Within HSE06 on r2SCAN geometries, a Zn atom (bonded to 4 O; 3.97 Å from the defect) at an O vacancy with one H 2.3 Å away (charge +1; as H on metal; the missing O was bonded to 1 In, 1 Ga and 2 Zn; the metals nearest to the vacant site are Ga at 2.0 Å, Zn at 2.2 Å, Zn at 2.4 Å, In at 3.0 Å and Ga at 3.1 Å) in InGaZnO4 (amorphous) (remark: such values missed their lab check; a learned potential made the glass; the sign means little, as η is near 1) is found to have a quadrupole coupling C_Q of ⁶⁷Zn of 18.5 MHz.
Fd-3m diamond containing 2.8×10²¹ cm⁻³ of substitutional Ga (1.56% of all C sites) (non-SOC calculation, ordered array of neutral impurities, host at its undoped r2SCAN lattice constants) was studied in LAK on r2SCAN geometries (remark: not checked against measurements; its carriers are neither clearly free nor bound; the valence band edge is ill-defined), where its shift on doping of the lowest level into which the valence band edge splits (minority spin) equals -0.992 eV, its spectral weight of the lowest level into which the valence band edge splits (minority spin) equals 35 %, its shift on doping of the second-lowest level into which the valence band edge splits (minority spin) equals 0.740 eV and its spectral weight of the second-lowest level into which the valence band edge splits (minority spin) equals 61 %.
A surface Zn atom (bonded to 3 O, and to Cl of the adsorbate; level with the adsorbate-free surface's top heavy atom) beside intact adsorbed MoO2Cl2 on bare w-ZnO(10-10) (adsorbed at a surface density of 0.75 × 10¹⁴ per cm²) was studied in PBEsol ΔSCF on r2SCAN+rVV10 geometries (remark: its lab check passed, but had no case like this; partly dissociated, with a bond stretched by over 18%; at best metastable, as a reacted form is lower), where its core-level Zn 2p3/2 binding-energy shift (relative to the substrate's own line) equals 0.87 eV.
A C atom (in C2H6N; bonded to 3 H and N; C-N 1.45 Å) of the adsorbed product of the step Hf(NMe2)3* → Hf(NMe2)2* + NMe2* (earlier: Hf(NMe2)4 dissociates at its bond to NMe2) on clean (100) surface of TiN (adsorbed at a surface density of 0.86 × 10¹⁴ per cm²) was studied in PBEsol ΔSCF on r2SCAN+rVV10 geometries (remark: not checked against measurements; the program warned about the relaxation's electronic state; the product may have lower forms; the hole is probably overscreened in this small cell), where its core-level C 1s binding-energy shift (relative to C bonded to 3 H and N in gaseous Hf(NMe2)4, a mean over 8 such atoms, after adding the adsorbate-free surface's work function) equals -2.76 eV.
BAs (F-43m) with 3.12% of the B atoms replaced by Ge (1.1×10²¹ cm⁻³) (non-SOC calculation, ordered array of neutral impurities, host at its undoped r2SCAN lattice constants) was studied in LAK on r2SCAN geometries (remark: not checked against measurements), where its shift of the valence band edge on doping (aligned at the host's cores) equals -0.031 eV, its spectral weight kept by the valence band edge equals 99 %, its share of the valence band edge on Ge equals 2.0 %, its shift of the conduction band edge on doping (aligned at the host's cores) equals -0.117 eV, its spectral weight kept by the conduction band edge equals 97 % and its share of the conduction band edge on Ge equals 5.1 %.
Within DD-r2SCAN, a Mg_Al-Be_Al pair in AlN (minimum-energy configuration at every charge state) (remark: not checked against measurements) is found to have a relaxation volume (charge -1, Fermi level at the valence band top) of 1.2 Å³, a relaxation volume (charge -1, Fermi level at the conduction band bottom) of -5.8 Å³, a slope of the formation energy with tensile biaxial strain in the (001) plane (charge -1, Fermi level at the valence band top) of -176 meV/%, a slope of the formation energy with tensile strain under uniaxial stress along [100] (charge -1, Fermi level at the valence band top, minimum over orientations) of -65 meV/% and a slope of the formation energy with tensile strain under uniaxial stress along [100] (charge -1, Fermi level at the valence band top, maximum over orientations) of -58 meV/%.
the transition state of the gas-phase protolysis TaF5 + PH3 → Ta(PH2)F4 + HF (singlet path) was studied in ωB97X-D3(BJ), where its H-F distance (forming bond) equals 1.12 Å and its H-F Mayer bond order (forming bond) equals 0.50.
A Sc_Si-P_Si pair in 4H-SiC (P63mc) (4H polytype, charge +1, spin 1/2, on the quasi-cubic site of Si and the quasi-cubic site of Si, about C1 symmetry, nucleus: C with 4 Si at 1.88 to 1.90 Å, 2.8 Å from the atom with the most spin) was studied in hybrid DFT (HSE06), where its principal ¹³C hyperfine value (smallest in size) equals 2.62 MHz, its principal ¹³C hyperfine value (middle in size) equals 2.76 MHz, its principal ¹³C hyperfine value (largest in size) equals 28.5 MHz and its core-polarization part of the isotropic ¹³C hyperfine coupling equals -9.48 MHz.